{"compound": "InGaZnO4 in a low-density amorphous state at 5.53 g/cm³", "system": "O atom (neighbours Ga at 1.94 Å (which has 5 O), Zn at 2.01 Å (4 O), In at 2.12 Å (5 O), In at 2.20 Å (5 O); 3.3 Å from the defect) at interstitial H (charge -1; as H on metal; nearest metals Zn at 1.6 Å, Zn at 1.7 Å, In at 3.2 Å, In at 3.4 Å and Zn at 3.4 Å)", "method": "LAK ΔSCF on r2SCAN geometries", "remark": "not checked against measurements; a learned potential made the glass; usually not the lowest form at this charge; without the cell's charged background, about 0.2 eV higher per unit of positive charge", "O 1s chemical shift in binding energy, referenced to the average of all O sites in the defect-free film [eV]": -0.07}